{"formula": "Al", "sg": "Fm-3m", "case": "cleavage through a sheet of Ag on Al sites in the (111) plane, 3.63 Ag per nm² or 1 per 4 primitive cells of the plane, neutral cell, cut between atomic planes 2.30 Å apart", "xc": "r2SCAN+rVV10 on r2SCAN geometries", "remark": "not checked against measurements", "change in the rigid work of separation per Ag atom (from the pure crystal's) [eV]": -0.28, "peak traction (in rigid separation, estimated at r2SCAN's peak opening) [GPa]": 12.8, "relative change in the peak traction (from the pure crystal's, estimated at r2SCAN's peak opening) [%]": -8.8}
{"formula": "cubic Cu", "sg": "No. 225", "case": "(111) cleavage with Ag replacing Cu atoms at the fracture plane, 4.52 Ag per nm² or 1 per 4 primitive cells of the plane, neutral cell, cut between atomic planes 2.06 Å apart", "xc": "PBEsol on rescaled r2SCAN geometries", "remark": "not checked against measurements", "change in the rigid work of separation per Ag atom (from the pure crystal's) [eV]": -0.40, "peak traction (in rigid separation, estimated at r2SCAN's peak opening) [GPa]": 21.6, "relative change in the peak traction (from the pure crystal's, estimated at r2SCAN's peak opening) [%]": -8.8}